| Crystal | Functional | Density of states within about 0.4 eV of the Fermi energy [states/eV per atom] |
|---|---|---|
| 4Hb-TaS2 | HSE03 | 0.457 |